DFT results

At the HSE12s level, tetragonal MgY$_{2}$AlN [P4/mmm] shows an electronic density of states near the Fermi level (within about 0.4 eV) of 0.139 states/eV per atom.
At the N12 level, orthorhombic TaMoS$_{2}$Se$_{2}$ [Pmc2$_{1}$] shows an electronic density of states near the Fermi level (within about 0.4 eV) of 0.502 states/eV per atom.
At the r²SCAN level, orthorhombic Sr$_{3}$Bi$_{2}$O [Cmcm] shows an electronic density of states near the Fermi level (within about 0.4 eV) of 0.178 states/eV per atom.
At the OFR2 level, Ti$_{Ta}$ in tetragonal Ta$_{2}$Pt$_{9}$Al [P4/mmm] (sublattice concentration 1/4) shows an electronic density of states near the Fermi level (within about 0.4 eV) of 0.573 states/eV per atom.